First-principles data

| crystal | space group | system | method | remark | result |
|---|---|---|---|---|---|
| Cu2AsBr(11-20) slab | P3m1, no. 156 | 3.5-Å-thick slab | GGA-PBEsol | doubtful | average DOS within approximately ±0.2 eV of the Fermi level 0.252 states/eV per atom |
| tetragonal IrCoSi<sub>4</sub>(101) slab | P4/mmm, no. 123 | t<sub>film</sub> = 9.6 Å | vdW-DF | - | average DOS within approximately ±0.2 eV of the Fermi level 0.517 states/eV per atom |
| orthorhombic NiCoB | Ima2, no. 46 | - | GGA-PBEsol | - | average DOS within approximately ±0.2 eV of the Fermi level 1.051 states/eV per atom; spin polarisation near the Fermi level -27.56 %; maximum local spin moment 0.280 μB |
| tetragonal NiBe<sub>3</sub>(100) slab | I4/mmm, no. 139 | t<sub>film</sub> = 6.3 Å | GGA-PBE | - | average DOS within approximately ±0.2 eV of the Fermi level 0.430 states/eV per atom |
| tetragonal FeMnVTi | P4mm, no. 99 | - | GGA-PBE | doubtful | average DOS within approximately ±0.2 eV of the Fermi level 0.286 states/eV per atom |
| 1T-TaS2 | P-3m1 | sheet, 2 layers | PBE+D3(BJ) | - | average DOS within approximately ±0.2 eV of the Fermi level 0.484 states/eV per atom |
| cubic MoO<sub>2</sub>(001) slab | Fd-3m, no. 227 | t<sub>film</sub> = 4.1 Å | r2SCAN meta-GGA | - | average DOS within approximately ±0.2 eV of the Fermi level 0.294 states/eV per atom |
| CsCl-type LiPd | Pm-3m | (110) surface, 4.2 Å film | revPBE | - | average DOS within approximately ±0.2 eV of the Fermi level 0.427 states/eV per atom |
| orthorhombic MnTa | Cmmm, no. 65 | - | GGA-PBE | - | average DOS within approximately ±0.2 eV of the Fermi level 0.990 states/eV per atom; mean magnitude of the group velocity on the Fermi surface 4.064 10⁵ m/s; spin polarisation near the Fermi level 35.95 %; maximum local spin moment 0.801 μB |
| rhombohedral Ti<sub>2</sub>NO(11-20) slab | R-3m, no. 166 | t<sub>film</sub> = 9.0 Å | BLYP | - | average DOS within approximately ±0.2 eV of the Fermi level 0.719 states/eV per atom |
| ScHf5 | P-62m | (10-10) surface, 19.1 Å film | GGA-PBEsol | - | average DOS within approximately ±0.2 eV of the Fermi level 0.790 states/eV per atom |
| tetragonal Ni<sub>2</sub>YB<sub>2</sub>C(100) slab | I4/mmm, no. 139 | t<sub>film</sub> = 3.5 Å | GGA-PBEsol | - | average DOS within approximately ±0.2 eV of the Fermi level 0.516 states/eV per atom |